Computed values

Within PBEsol on HSE06 geometries, the (N_i + F_O) complex in monoclinic HfO2 [P21/c] (charge +1, spin 1/2, on the O site with 3 Hf at a mean 2.08 Å, about C1 symmetry, nucleus: Hf with 7 O at 2.04 to 2.31 Å and 1 N at 2.78 Å, 2.78 Å from the atom with the most spin) (remark: this charge is never the stable one; the isotropic part lacks core polarization) is found to have an isotropic component of the ¹⁷⁷Hf hyperfine tensor of 1.53 MHz and a ¹⁷⁷Hf dipolar HFC A_dip (A∥ = A_iso + 2A_dip) of 0.79 MHz.
the gas-phase dissociation SiMe2(OSiMe3)2 → SiMe2(OSiMe3) + OSiMe3 (parent molecule: octamethyltrisiloxane) was studied in ωB97M-V//ωB97X-D3(BJ) (remark: not checked against measurements), where its ΔE_diss(0 K) equals 6.13 eV.
grain-boundary O in fcc Cu (Σ17 symmetric tilt, (410) plane, [001] axis) (one impurity atom per 0.79 nm²) was studied in RPBE (remark: only its sign in r2SCAN was checked against measurements), where its Rice-Wang change in work of separation per solute atom, solute left in its as-cleaved position (negative if embrittling) equals -0.92 eV.
Within a collision-limit estimate on PBE0-D3(BJ), the gas-phase reaction Zr(OMe)4(NH3) → Zr(OMe)4 + NH3 (remark: not checked against measurements) is found to have a log10 of an upper bound on the high-pressure rate constant in s⁻¹ at 200 °C of 10.7, a log10 of an upper bound on the high-pressure rate constant in s⁻¹ at 300 °C of 11.6 and a log10 of an upper bound on the high-pressure rate constant in s⁻¹ at 400 °C of 12.3.
The etch reaction ZrF4(s) + TMEDA(g) → ZrF4(TMEDA)(g) (TMEDA = tetramethylethylenediamine) of solid ZrF4 [C2/c] was studied in rev-vdW-DF2//r2SCAN+rVV10 (remark: only r2SCAN+rVV10 has a lab check's verdict), where its overall ΔE per removed atom equals 0.13 eV.
Within r2SCAN on r2SCAN+rVV10 geometries, one N2 molecule in normal-density amorphous SiO2 generated by bond switching (at the minimum-energy site of one simulation cell, centre 3.25 Å from the closest atom of the guest-free glass, closest contact N···O = 3.13 Å) (remark: not checked against measurements; the glass is a bond-switching model) is found to have an E(host + dissolved gas) − E(host) − E(free gas) of -0.08 eV.
Within CCSD(T)//ωB97X-D3(BJ), the gas-phase dissociation Nb(O)Me → NbO + CH3 (remark: not checked against measurements; some of this molecule's thresholds have a large triples correction) is found to have a ΔE_diss(0 K) of 2.54 eV.
B in place of one Ir atom 2.2 Å below the stepped Ir(211) surface (B relaxes off the site) was studied in rev-vdW-DF2 (remark: this method missed its lab check on pure metals; metastable, as the impurity lies over 1 eV lower away from the site), where its formation energy of substitutional B at the Ir site relative to BH3(g) − 3/2 H2(g) and Ir(s) equals -0.07 eV and its solute segregation energy (zero at the corresponding site 4.6 Å deep, negative where this site is more stable) equals -0.71 eV.
CH3N(C)CH2C(CH)O* dissociation into CH3N(C)CH2CO* and CH* on Ni(111) was studied in RPBE//rev-vdW-DF2 (remark: not checked against measurements), where its ΔrE for separately adsorbed species equals -0.09 eV.
W_4/β-Si3N4(0001) (bare surface) (lowest-energy isomer identified, without surface reaction) was studied in HSE06+D3(BJ)//r2SCAN+rVV10 (remark: the same calculation in r2SCAN+rVV10 missed its lab check; rests on an intact structure that is metastable against reacting with the surface; the surface is metastable, as it has a lower form), where its dissociation energy into adsorbed 2-atom and 2-atom clusters equals -0.40 eV.
Within r2SCAN, interstitial F in amorphous In-Zn-O with an In/Zn atomic ratio of 2/1 (site occupied as fluoride at defect charge -1, In cations 2.13, 2.23 and 2.44 Å from F, electron chemical potential at the CBM, ½F2 reference state) (remark: a learned potential made the glass; not checked against measurements; one site in one model) is found to have a formation energy in charge state -1 of -3.09 eV.
Within transition-state theory on rev-vdW-DF2//r2SCAN+rVV10, HfCl4 adsorbed on a full inhibitor layer of butanethiol (bound by BuSH → C4H9S* + ½ H2; 5.9 per nm²), less one molecule per cell, on clean molybdenum (110) surface (cell footprint 1.54 nm², gas pressure set to 10 Pa) (remark: not checked against measurements; it binds more strongly between the inhibitors; rates may be too high at low temperature; the adsorbed precursor has a lower state, perhaps behind a barrier; with estimated vibrations) is found to have a base-10 logarithm of the equilibrium fractional coverage of the intact adsorbate at 250 °C, without reactions of -9.7.